Computed values

BaPt2Al2 (I4/mmm, No. 139) by r2SCAN+rVV10+SOC -> density of states within about 0.4 eV of the Fermi level 0.446 states/eV per atom
WMo2Al8 (C2/m, No. 12), Ga(Al) defect (next to 8 Al, 3 Mo and 1 W), 1 out of 24 by HSE12s -> density of states within about 0.4 eV of the Fermi level 0.110 states/eV per atom
Sr2CuO3 (Immm), Ag substituting for Sr, 1 in 10 by HSE06 -> density of states within about 0.4 eV of the Fermi level 0.066 states/eV per atom
W3Si5C8 (Pm), N substituting for C (site 6 of 8), 1 in 16 by r2SCAN (remark: doubtful: the cells may differ in a second way, such as a distortion that only some of them made, so their differences needn't come from the stated change) -> density of states within about 0.4 eV of the Fermi level 0.253 states/eV per atom
SrNiCu2 (R3m, No. 160) by BEEF-vdW -> density of states within about 0.4 eV of the Fermi level 0.508 states/eV per atom
hcp aluminium (P63/mmc, No. 194) by optPBE-vdW -> density of states within about 0.4 eV of the Fermi level 0.435 states/eV per atom
CsPdF6 (R-3m, No. 166) by r2SCAN -> density of states within about 0.4 eV of the Fermi level 0.972 states/eV per atom
TiHfCN (P4mm, No. 99), O(C) defect (site 1 of 3), 1 out of 12 by HSE06 -> density of states within about 0.4 eV of the Fermi level 0.231 states/eV per atom